DFT results

compound; case; method; remark; result
[Ce(C3H2O4)2(H2O)4] dissolved in water; "square antiprismatic, singlet, ligand bound by 4 carboxyl O; ligand, in any protonation state: malonate"; B3LYP-D4/C-PCM with no outer waters; -; "shortest bond length from Ce to the ligand's carboxyl O 2.255 Å; longest bond length from Ce to the ligand's carboxyl O 2.264 Å; shortest bond length from Ce to water 2.534 Å; longest bond length from Ce to water 2.583 Å"
amorphous Ga2O3; "O atom (bonded to 3 Ga; 3.29 Å from the defect) at an O vacancy holding one H (charge -1; as H on metal; the missing O was bonded to 3 Ga; nearest metals Ga at 1.4 Å, Ga at 1.7 Å, Ga at 2.1 Å, Ga at 3.1 Å and Ga at 3.5 Å)"; r²SCAN; "not checked against measurements; a learned potential made the glass; metals trap two of the electrons; without the cell's charged background, about 0.2 eV higher per unit of positive charge; with the core hole its sign may differ"; "initial-state O 1s binding-energy shift (relative to its element's mean in the defect-free film) 0.20 eV; initial-state O 1s binding-energy shift (relative to the same atom without the defect) 0.01 eV"
pristine (111) facet of Pt; ordered monolayer of the phosphonic acid C11H25O3P (R-PO(OH)2 → RPO3H* + ½ H2, R = undecyl), 4.28 molecules per nm², 2 per cell; r2SCAN+rVV10 on rev-vdW-DF2 geometries; "this kind of calculation missed its lab check; such changes were mostly too negative"; change in work function on coating -1.84 eV
a-SiO2 with 4.1 surface OH sites per nm²; "band of the Si-O stretch of OH bonded to Si (the lower in wavenumber of 2 such; one mode per cell) at the reacting site after the step O-H* + SiMe3(NC4H8) → O-SiMe2(NC4H8)* + CH4, 1.5 nm² cell"; r2SCAN+rVV10; "one small patch, and a learned potential made the glass; the product may have lower forms"; "mean length of the stretching bonds 1.626 Å; Cartesian force constant between the bond's two atoms (along the bond) 25.8 eV/Å²; share of the named motion in the band 70 %"